Task: estimate the PBE0-D3(BJ) result for the gas-phase reaction SnMe(NMe2)3 + H2O → Sn(NMe2)3(OH) + CH4 (remark: not checked against measurements).
Answer: heat of reaction at 298 K (ΔH, negative if exothermic) -38.8 kJ/mol and ΔrS(298 K, 1 bar) -2 J/(mol K)

Task: estimate the CCSD(T)//ωB97X-D3(BJ) result for the gas-phase silylation RhCl(PF3)2 + Si2H6 → Rh(SiH3)(PF3)2 + SiH3Cl (remark: not checked against measurements).
Answer: heat of reaction ΔH at 298 K -40.2 kJ/mol